Computed values

When an isolated Mo adatom on Cu(110) under 3% biaxial compressive strain is calculated with RPBE (remark: not checked against measurements; the adatom is metastable, as it's lower once it enters or rearranges the surface; the adatom is partly embedded, or the surface buckles under it), the hopping diffusion barrier E_hop along the lowest-barrier direction is 0.209 eV, the adatom migration barrier for hopping in the second most favorable direction is 1.352 eV and the Ea (exchange mechanism, adatom with surface atom) is 0.056 eV.